At the DFT (PBEsol) level, AgPdP (F-43m) shows a volume of 16.2 Å³/atom. At the rSCAN level, rhombohedral lanthanum iron silicide (LaFe2Si) (R-3m, No. 166) shows a net magnetic moment of 0.87 μB/atom.